Simulation summary

Within r²SCAN, Zr2Ir3In2 [R-3m] is found to have a reflectance (450 nm) of 41 %, a reflectance (550 nm) of 48 %, a reflectance (633 nm) of 48 % and a reflectance (650 nm) of 47 %.

AgCaF<sub>6</sub>K<sub>2</sub> [P4/mmm, tetragonal] was studied in r²SCAN, where its formation energy equals -2.85 eV/atom.